{"formula": "Mg4PdCu2", "sg": "R-3m, #166", "xc": "DFT (r2SCAN)", "unscreened Drude plasma energy [eV]": 6.27, "minimum Drude plasma frequency over polarization directions [eV]": 5.61, "lowest bulk plasmon energy [eV]": 11.34, "plasmonic figure of merit −ε′/ε″ at 633 nm": 1.5, "absorptance averaged over the solar spectrum in the opaque limit [%]": 24, "daylight transmittance of a 10 nm film [%]": 34}
{"formula": "EuGaGe", "sg": "P63/mmc, #194", "xc": "DFT (r2SCAN)", "unscreened Drude plasma energy [eV]": 2.17, "lowest bulk plasmon energy [eV]": 13.32, "absorptance averaged over the solar spectrum in the opaque limit [%]": 52, "daylight transmittance of a 10 nm film [%]": 24, "mean interband ε″ (800–2500 nm)": 21}
{"formula": "Sr2Cu5Al5", "sg": "Pmmm", "xc": "DFT (r2SCAN)", "unscreened Drude plasma energy [eV]": 5.15, "minimum Drude plasma frequency over polarization directions [eV]": 4.72, "lowest bulk plasmon energy [eV]": 13.38, "plasmonic figure of merit −ε′/ε″ at 633 nm": 0.22, "absorptance averaged over the solar spectrum in the opaque limit [%]": 35, "daylight transmittance of a 10 nm film [%]": 24}
{"formula": "Fe2CoNiN", "sg": "P4/mmm, #123", "xc": "DFT (r2SCAN)", "unscreened Drude plasma energy [eV]": 3.76, "lowest bulk plasmon energy [eV]": 12.56, "plasmonic figure of merit −ε′/ε″ at 633 nm": 0.00, "absorptance averaged over the solar spectrum in the opaque limit [%]": 47, "daylight transmittance of a 10 nm film [%]": 30, "energy width ΔE of the hyperbolic window [eV]": 0.00}
{"formula": "Cu3Au2Zn2", "sg": "C2/m", "xc": "DFT (r2SCAN)", "unscreened Drude plasma energy [eV]": 7.58, "minimum Drude plasma frequency over polarization directions [eV]": 7.46, "plasmonic figure of merit −ε′/ε″ at 633 nm": 2.3, "absorptance averaged over the solar spectrum in the opaque limit [%]": 21, "daylight transmittance of a 10 nm film [%]": 43, "energy width ΔE of the hyperbolic window [eV]": 0.00}
{"formula": "Zr6PdAl", "sg": "I4/mmm, #139", "xc": "DFT (r2SCAN)", "unscreened Drude plasma energy [eV]": 3.13, "minimum Drude plasma frequency over polarization directions [eV]": 2.54, "lowest bulk plasmon energy [eV]": 16.03, "plasmonic figure of merit −ε′/ε″ at 633 nm": 0.25, "absorptance averaged over the solar spectrum in the opaque limit [%]": 37, "daylight transmittance of a 10 nm film [%]": 23}
{"formula": "Sr2Ir2In3", "sg": "C2/m, #12", "xc": "DFT (r2SCAN)", "unscreened Drude plasma energy [eV]": 3.11, "minimum Drude plasma frequency over polarization directions [eV]": 2.28, "lowest bulk plasmon energy [eV]": 11.64, "plasmonic figure of merit −ε′/ε″ at 633 nm": 0.21, "absorptance averaged over the solar spectrum in the opaque limit [%]": 45, "daylight transmittance of a 10 nm film [%]": 38}
{"formula": "Mg3Ni", "sg": "Pnma, #62", "xc": "DFT (r2SCAN)", "unscreened Drude plasma energy [eV]": 4.80, "minimum Drude plasma frequency over polarization directions [eV]": 4.13, "lowest bulk plasmon energy [eV]": 11.35, "plasmonic figure of merit −ε′/ε″ at 633 nm": 0.61, "absorptance averaged over the solar spectrum in the opaque limit [%]": 26, "daylight transmittance of a 10 nm film [%]": 20}
{"formula": "ZrNi4Zn3", "sg": "Pmma, #51", "xc": "DFT (r2SCAN)", "unscreened Drude plasma energy [eV]": 3.31, "minimum Drude plasma frequency over polarization directions [eV]": 2.09, "lowest bulk plasmon energy [eV]": 14.23, "plasmonic figure of merit −ε′/ε″ at 633 nm": 0.02, "absorptance averaged over the solar spectrum in the opaque limit [%]": 41, "daylight transmittance of a 10 nm film [%]": 23}
{"formula": "AgZnAl2", "sg": "R3m", "xc": "DFT (r2SCAN)", "unscreened Drude plasma energy [eV]": 7.07, "minimum Drude plasma frequency over polarization directions [eV]": 6.83, "lowest bulk plasmon energy [eV]": 12.79, "plasmonic figure of merit −ε′/ε″ at 633 nm": 1.2, "absorptance averaged over the solar spectrum in the opaque limit [%]": 18, "daylight transmittance of a 10 nm film [%]": 11}
{"formula": "Li2ZnSi", "sg": "P63/mmc", "xc": "DFT (r2SCAN)", "unscreened Drude plasma energy [eV]": 2.95, "minimum Drude plasma frequency over polarization directions [eV]": 1.72, "lowest bulk plasmon energy [eV]": 0.89, "energy width of the transparent range above the plasmon [eV]": 0.25, "absorptance averaged over the solar spectrum in the opaque limit [%]": 62, "daylight transmittance of a 10 nm film [%]": 35}
{"formula": "Zn2Ga5", "sg": "R-3m, #166", "xc": "DFT (r2SCAN)", "unscreened Drude plasma energy [eV]": 9.15, "lowest bulk plasmon energy [eV]": 13.34, "plasmonic figure of merit −ε′/ε″ at 633 nm": 2.0, "absorptance averaged over the solar spectrum in the opaque limit [%]": 13, "daylight transmittance of a 10 nm film [%]": 14, "energy width ΔE of the hyperbolic window [eV]": 0.00}
{"formula": "Sr4Pt2Ga3", "sg": "C2/m, #12", "xc": "DFT (r2SCAN)", "unscreened Drude plasma energy [eV]": 2.95, "minimum Drude plasma frequency over polarization directions [eV]": 2.27, "lowest bulk plasmon energy [eV]": 11.13, "plasmonic figure of merit −ε′/ε″ at 633 nm": 0.63, "absorptance averaged over the solar spectrum in the opaque limit [%]": 41, "daylight transmittance of a 10 nm film [%]": 40}
{"formula": "YMg5Rh6", "sg": "Cmmm, #65", "xc": "DFT (r2SCAN)", "unscreened Drude plasma energy [eV]": 5.44, "minimum Drude plasma frequency over polarization directions [eV]": 5.23, "lowest bulk plasmon energy [eV]": 14.44, "plasmonic figure of merit −ε′/ε″ at 633 nm": 0.37, "absorptance averaged over the solar spectrum in the opaque limit [%]": 35, "daylight transmittance of a 10 nm film [%]": 31}
{"formula": "CrAl4", "sg": "I4/m", "xc": "DFT (r2SCAN)", "unscreened Drude plasma energy [eV]": 4.00, "minimum Drude plasma frequency over polarization directions [eV]": 3.87, "lowest bulk plasmon energy [eV]": 16.85, "plasmonic figure of merit −ε′/ε″ at 633 nm": 0.13, "absorptance averaged over the solar spectrum in the opaque limit [%]": 34, "daylight transmittance of a 10 nm film [%]": 15}
{"formula": "Ni9RuGa2", "sg": "P4/mmm, #123", "xc": "DFT (r2SCAN)", "unscreened Drude plasma energy [eV]": 4.48, "minimum Drude plasma frequency over polarization directions [eV]": 4.26, "lowest bulk plasmon energy [eV]": 12.94, "plasmonic figure of merit −ε′/ε″ at 633 nm": 0.53, "absorptance averaged over the solar spectrum in the opaque limit [%]": 32, "daylight transmittance of a 10 nm film [%]": 18}
{"formula": "Pd5HgP", "sg": "P4/mmm, #123", "xc": "DFT (r2SCAN)", "unscreened Drude plasma energy [eV]": 4.81, "minimum Drude plasma frequency over polarization directions [eV]": 4.73, "plasmonic figure of merit −ε′/ε″ at 633 nm": 0.20, "absorptance averaged over the solar spectrum in the opaque limit [%]": 39, "daylight transmittance of a 10 nm film [%]": 23, "energy width ΔE of the hyperbolic window [eV]": 0.00}
{"formula": "NbZn3Al3", "sg": "R-3m, #166", "xc": "DFT (r2SCAN)", "unscreened Drude plasma energy [eV]": 5.37, "minimum Drude plasma frequency over polarization directions [eV]": 4.61, "lowest bulk plasmon energy [eV]": 15.41, "absorptance averaged over the solar spectrum in the opaque limit [%]": 46, "daylight transmittance of a 10 nm film [%]": 31, "energy width ΔE of the hyperbolic window [eV]": 0.00}
{"formula": "Hf4InSn", "sg": "Cmmm", "xc": "DFT (r2SCAN)", "unscreened Drude plasma energy [eV]": 3.82, "minimum Drude plasma frequency over polarization directions [eV]": 3.06, "lowest bulk plasmon energy [eV]": 15.47, "plasmonic figure of merit −ε′/ε″ at 633 nm": 0.00, "absorptance averaged over the solar spectrum in the opaque limit [%]": 44, "daylight transmittance of a 10 nm film [%]": 20}
{"formula": "Ca3Ag8", "sg": "C2/m, #12", "xc": "DFT (r2SCAN)", "unscreened Drude plasma energy [eV]": 5.12, "minimum Drude plasma frequency over polarization directions [eV]": 4.04, "lowest bulk plasmon energy [eV]": 3.70, "energy width of the transparent range above the plasmon [eV]": 0.00, "plasmonic figure of merit −ε′/ε″ at 633 nm": 1.3, "absorptance averaged over the solar spectrum in the opaque limit [%]": 24}
{"formula": "La3Ir2Sn7", "sg": "Cmmm, #65", "xc": "DFT (r2SCAN)", "unscreened Drude plasma energy [eV]": 3.44, "minimum Drude plasma frequency over polarization directions [eV]": 2.21, "lowest bulk plasmon energy [eV]": 13.29, "absorptance averaged over the solar spectrum in the opaque limit [%]": 44, "daylight transmittance of a 10 nm film [%]": 22, "energy width ΔE of the hyperbolic window [eV]": 0.00}
{"formula": "Mg4Ag", "sg": "R-3m, #166", "xc": "DFT (r2SCAN)", "unscreened Drude plasma energy [eV]": 7.35, "minimum Drude plasma frequency over polarization directions [eV]": 7.25, "lowest bulk plasmon energy [eV]": 10.08, "plasmonic figure of merit −ε′/ε″ at 633 nm": 3.4, "absorptance averaged over the solar spectrum in the opaque limit [%]": 10, "daylight transmittance of a 10 nm film [%]": 28}
{"formula": "CsPd2Hg", "sg": "R-3m, #166", "xc": "DFT (r2SCAN)", "unscreened Drude plasma energy [eV]": 4.76, "minimum Drude plasma frequency over polarization directions [eV]": 1.64, "lowest bulk plasmon energy [eV]": 5.37, "plasmonic figure of merit −ε′/ε″ at 633 nm": 0.10, "absorptance averaged over the solar spectrum in the opaque limit [%]": 51, "daylight transmittance of a 10 nm film [%]": 52}
{"formula": "Nb6VGa", "sg": "Pm-3, #200", "xc": "DFT (r2SCAN)", "unscreened Drude plasma energy [eV]": 3.38, "lowest bulk plasmon energy [eV]": 19.98, "plasmonic figure of merit −ε′/ε″ at 633 nm": 0.22, "absorptance averaged over the solar spectrum in the opaque limit [%]": 33, "daylight transmittance of a 10 nm film [%]": 15, "mean interband ε″ (800–2500 nm)": 73}